Simulation summary

orthorhombic ZrTi3N2 (Imma), at 4 GPa | GGA-PBEsol | atomic volume: 12.7 A^3/atom